With DFT (r2SCAN), we obtain for Zr7As4 (C2/m) (r2SCAN structure, axes b < c < a) an average carrier speed at the Fermi level of 2.52 ×10⁵ m/s.